{"formula": "monoclinic ZrO2", "sg": "P21/c", "case": "Ga on Zr's site next to Ge on Zr's site, charge 0, spin 1/2, about C1 symmetry, nucleus: O with 1 Ga at 1.91 Å and 2 Zr at 2.21 to 2.25 Å, 2.26 Å from the atom with the most spin", "xc": "r2SCAN on HSE06 geometries", "remark": "a lower, rearranged state exists; in a test radical the isotropic part was over 25% off the all-electron value", "isotropic ¹⁷O hyperfine coupling a [MHz]": -81.7, "axial ¹⁷O hyperfine coupling b (A∥ = a + 2b) [MHz]": -61.9}